First-principles data

When In2SnF4 (indium tin fluoride) (I4/mmm) (fixed In2PbF4 cell) is calculated with GW (G0W0@PBEsol), the threshold energy for strong absorption (10 per micrometer) is 3.344 eV, the reflectivity R(λ = 589 nm) is 16.90 %, the refractive index at 589 nm is 2.396, the optical constant k at λ = 589 nm is 0.000, the refractive index at 193 nm is 1.153 and the optical constant k at λ = 193 nm is 1.193.